Computed values

Formula	Symmetry	Functional	Shear elastic modulus [GPa]	Young's modulus [GPa]
Y5PdSe4	C2/m	r²SCAN	40	103